Calculated properties

| crystal | symmetry | system | method | remark | result |
|---|---|---|---|---|---|
| the reaction Rh(acac)(cod)* → Rh(cod)* + acac* on Rh(111) precovered with 2.5 CH3 per nm² | - | 1.57 nm² cell, acac: acetylacetonate, cod: 1,5-cyclooctadiene | optB88-vdW//rev-vdW-DF2 | the same calculation in rev-vdW-DF2 missed its lab check on clean surfaces' barriers; the layer rearranges into a higher form than its reference, and a lower one may exist; the search may have missed a lower arrangement of the layer; any barrier to entering the layer is left out; DFT didn't follow the whole path | energy of the transition state relative to the gas-phase reactant -2.59 eV |
| single Ir atom adsorbed on monolayer 1T-ZrS2 | - | - | r²SCAN+rVV10 | this method missed its lab check on metal adatoms | adsorption energy from the free atom (negative if bound) -5.263 eV |
| N diffusion along the Σ13 (31-40)[0001] symmetric tilt grain boundary in hcp Ru | - | - | RPBE | the same calculation in r2SCAN missed its lab check | segregation energy from its most stable site in bulk Ru (negative if bound) -1.39 eV |
| C | Fd-3m | Mg on C's site next to a vacancy of C, net spin 0 μB at charge 0 and 1 μB at charge -1, in a metastable form at charge -1 | HISS | may be a broken-symmetry spin state; such values missed their lab check | emission width at 0 K (electron capture at charge 0) 0.30 eV; emission width at 0 K (hole capture at charge -1) 0.30 eV |